Computed values

Mo<sub>4</sub>Se<sub>5</sub>STe<sub>2</sub>, 2D form | r2SCAN | mixing energy relative to isostructural Mo<sub>2</sub>S<sub>3</sub>Te and Mo<sub>2</sub>Se<sub>3</sub>Te sheets: 1.558 meV atom⁻¹
Mo2Se2STe, sheet | Stillinger-Weber (force field) | mixing energy relative to isostructural Mo<sub>2</sub>S<sub>3</sub>Te and Mo<sub>2</sub>Se<sub>3</sub>Te sheets: 6.104 meV atom⁻¹